{"compound": "BrCdS2Sb", "space_group": "C2/m, no. 12", "system": "-3% uniaxial strain parallel to [100]", "method": "DFT-r2SCAN", "energy relative to the unstrained cell [meV/atom]": 3.110, "uniaxial stress, positive in tension [GPa]": -1.320}
{"compound": "vacancy-ordered double perovskite cesium hexachlorostannate", "system": "(110) biaxial strain, ε_∥ = -3%, ε_⊥ = 0", "method": "PET-OMAD-S (machine-learned potential)", "energy relative to the unstrained cell [meV/atom]": 5.304, "mean in-plane stress, positive in tension [GPa]": -1.006}
{"compound": "MgZnO2", "space_group": "P4/mmm", "system": "+0.75% biaxial strain in the (001) plane", "method": "DFT-PBEsol", "energy relative to the unstrained cell [meV/atom]": 0.856, "mean in-plane stress, positive in tension [GPa]": 2.087}
{"compound": "ordered SnS0.75Se0.25", "space_group": "Cmmm, no. 65", "system": "(001) biaxial strain, ε_∥ = +2.25%, ε_⊥ = 0", "method": "DFT-PBEsol", "energy relative to the unstrained cell [meV/atom]": 10.00, "mean in-plane stress, positive in tension [GPa]": 2.845}
{"compound": "AlO6ScY2", "space_group": "P-6m2, no. 187", "system": "+0.5% isotropic strain within the (0001) plane", "method": "DFT-r2SCAN", "energy relative to the unstrained cell [meV/atom]": 0.524, "mean in-plane stress, positive in tension [GPa]": 1.306}
{"compound": "O8RuV3", "space_group": "Cmmm, no. 65", "system": "-1.5% uniaxial strain parallel to [001]", "method": "PET-OMat-S (machine-learned potential)", "remark": "doubtful: it relaxed to a cell whose proportions differ from the given one's by over 8%", "energy relative to the unstrained cell [meV/atom]": 1.579, "uniaxial stress, positive in tension [GPa]": -3.217}
{"compound": "ordered Sn0.0625Ge0.3125Si0.625", "space_group": "P1, no. 1", "system": "-2.4% uniaxial strain parallel to [010]", "method": "DFT-PBEsol", "energy relative to the unstrained cell [meV/atom]": 5.667, "uniaxial stress, positive in tension [GPa]": -3.492}
{"compound": "lithium orthogermanate", "space_group": "P-1, no. 2", "system": "+1% isotropic strain within the (001) plane", "method": "rigid-ion Morse (force field)", "energy relative to the unstrained cell [meV/atom]": 0.753, "mean in-plane stress, positive in tension [GPa]": 1.201}
{"compound": "CsCl-type CoGa", "system": "+3% isotropic strain within the (110) plane", "method": "SevenNet-0 (machine-learned potential)", "energy relative to the unstrained cell [meV/atom]": 16.58, "mean in-plane stress, positive in tension [GPa]": 6.705}
{"compound": "ordered MoS0.5Se1.5", "space_group": "P3m1, no. 156", "system": "+3.6% strain along the [0001] axis, no transverse cell relaxation", "method": "PET-OMAD-S+D3(BJ) (machine-learned potential)", "energy relative to the unstrained cell [meV/atom]": 5.622, "uniaxial stress, positive in tension [GPa]": 2.464}
{"compound": "HfZr2SnS8", "space_group": "C2/m", "system": "-3% biaxial strain in the (001) plane", "method": "PET-OMAD-S+D3(BJ) (machine-learned potential)", "energy relative to the unstrained cell [meV/atom]": 14.41, "mean in-plane stress, positive in tension [GPa]": -3.843}
{"compound": "WC-type zirconium monotelluride", "system": "+1.5% isotropic strain within the (0001) plane", "method": "MACE-MPA-0 (machine-learned potential)", "energy relative to the unstrained cell [meV/atom]": 4.869, "mean in-plane stress, positive in tension [GPa]": 2.166}